r2SCAN predicts that RuBi2 (space group Pnnm) has a Debye temperature from elastic constants of 265.0 K.